Q: What does DFT (PBEsol) give for the (010) surface of orthorhombic TiMnSb (Pnma, orthorhombic) (film 7.6 angstroms in thickness) (remark: doubtful)?
A: The work function Φ is 4.22 eV.

Task: estimate the HSE06 hybrid DFT result for a (101)-oriented film of Mg2Y3Sc (~14 Å slab cut parallel to the {301} planes of the tetragonal parent structure).
Answer: work function Φ 3.26 eV